DFT results

the gas-phase reaction Al(CH3CH(CH3)O)Cl2 → Al(CH3CHO)Cl2 + CH3 was studied in r²SCAN+rVV10//PBE0-D3(BJ) (remark: not checked against measurements), where its enthalpy change for the reaction at 298 K equals 327.1 kJ/mol.